{"formula": "SnSi4C5", "sg": "P3m1", "case": "[1-100] axis strained uniaxially by +3%", "xc": "GFN1-xTB (tight binding)", "direction-averaged hole mass mh (harmonic mean) [m_e]": 1.064, "strain energy [meV/atom]": 10.98, "applied uniaxial stress (σ > 0 for tension) [GPa]": 10.01}
{"formula": "Rb5NaSe3 (rubidium sodium selenide)", "sg": "P-62m", "xc": "PBE", "remark": "doubtful", "direction-averaged hole mass mh (harmonic mean) [m_e]": 0.775}
{"formula": "AlInN2 (aluminum indium nitride)", "sg": "P4/mmm", "case": "cell parameters taken from ScInN2", "xc": "PBEsol", "direction-averaged hole mass mh (harmonic mean) [m_e]": 0.422}
{"formula": "SbNi2AlO6", "sg": "R3", "case": "+2% biaxial strain in (0001), no Poisson relaxation", "xc": "PBE", "remark": "doubtful", "direction-averaged hole mass mh (harmonic mean) [m_e]": 5.744}
{"formula": "HgZnS2 (mercury zinc sulfide)", "sg": "P3m1", "case": "under biaxial strain of -1% in the (11-20) plane", "xc": "PBE", "direction-averaged hole mass mh (harmonic mean) [m_e]": 0.217}
{"formula": "BiSbSTe2", "sg": "R3m", "case": "under biaxial strain of +1% in the (0001) plane", "xc": "LDA", "remark": "doubtful: the gap is so narrow that the bands may be inverted", "direction-averaged hole mass mh (harmonic mean) [m_e]": 0.053}
{"formula": "cubic SnTiO3", "sg": "Pm-3m", "case": "on the lattice of PbTiO3", "xc": "r2SCAN", "direction-averaged hole mass mh (harmonic mean) [m_e]": 0.377}
{"formula": "Ga2AlN3 (gallium aluminum nitride)", "sg": "Imm2", "xc": "LAK", "direction-averaged hole mass mh (harmonic mean) [m_e]": 0.531}
{"formula": "CaZn3O4 (calcium zinc oxide)", "sg": "I-42m", "case": "[100] axis strained uniaxially by -0.5%", "xc": "r2SCAN", "direction-averaged hole mass mh (harmonic mean) [m_e]": 1.161}
{"formula": "Sr2HfSnO6 (strontium hafnium tin oxide)", "sg": "P4/mmm", "xc": "PBEsol", "remark": "doubtful", "direction-averaged hole mass mh (harmonic mean) [m_e]": 1.281}
{"formula": "HfSiC2", "sg": "P3m1", "xc": "optB88-vdW", "direction-averaged hole mass mh (harmonic mean) [m_e]": 1.369}
{"formula": "KYTi2O6 (potassium yttrium titanium oxide)", "sg": "Amm2", "case": "cell parameters taken from KYHf2O6", "xc": "PBEsol", "direction-averaged hole mass mh (harmonic mean) [m_e]": 1.587}
{"formula": "AlIn3N4 (aluminum indium nitride)", "sg": "P-43m", "xc": "PBEsol", "remark": "doubtful", "direction-averaged hole mass mh (harmonic mean) [m_e]": 0.939}
{"formula": "W3MoS8", "sg": "Imm2", "case": "+1% uniaxial strain along [100]", "xc": "PBE+D3(BJ)", "direction-averaged hole mass mh (harmonic mean) [m_e]": 0.645, "strain energy [meV/atom]": 1.174, "applied uniaxial stress (σ > 0 for tension) [GPa]": 2.260}
{"formula": "SnCdO2 (tin cadmium oxide)", "sg": "P4mm", "xc": "LDA", "direction-averaged hole mass mh (harmonic mean) [m_e]": 0.721}
{"formula": "SrZrO2I2", "sg": "P4mm", "xc": "PBE", "remark": "doubtful", "direction-averaged hole mass mh (harmonic mean) [m_e]": 0.703}
{"formula": "TiSiC2", "sg": "P3m1", "xc": "PBE", "remark": "doubtful", "direction-averaged hole mass mh (harmonic mean) [m_e]": 0.781}
{"formula": "geikielite (MgTiO3)", "case": "uniaxially strained by -3% along [11-20], zero transverse strain", "xc": "PBE", "remark": "doubtful", "direction-averaged hole mass mh (harmonic mean) [m_e]": 1.732}
{"formula": "Cd3ZnTe4 (cadmium zinc telluride)", "sg": "Cm", "case": "under biaxial strain of +1.5% in the (001) plane", "xc": "LDA", "direction-averaged hole mass mh (harmonic mean) [m_e]": 0.173, "strain energy [meV/atom]": 2.570, "mean in-plane normal stress in the tension-positive convention [GPa]": 0.847}
{"formula": "HgZnSTe", "sg": "P-4m2", "xc": "r2SCAN", "remark": "doubtful: the gap is so narrow that the bands may be inverted", "direction-averaged hole mass mh (harmonic mean) [m_e]": 0.117}
{"formula": "Li4AgCl5 (lithium silver chloride)", "sg": "R-3m", "case": "[11-20] axis strained uniaxially by -1%", "xc": "LDA", "remark": "doubtful", "direction-averaged hole mass mh (harmonic mean) [m_e]": 2.250}
{"formula": "Sr2TiZrO6", "sg": "P4/mmm", "case": "on the lattice of Ca2TiZrO6", "xc": "r2SCAN+rVV10", "remark": "doubtful", "direction-averaged hole mass mh (harmonic mean) [m_e]": 1.281}
{"formula": "ZnN2O6", "sg": "Pa-3", "xc": "PBEsol", "direction-averaged hole mass mh (harmonic mean) [m_e]": 3.451}
{"formula": "WMo3S8 (tungsten molybdenum sulfide)", "case": "nanosheet, uniaxial Δa/a0 = +4.5% at fixed transverse dimensions, with a the shortest lattice vector", "xc": "PBE", "direction-averaged hole mass mh (harmonic mean) [m_e]": 1.769}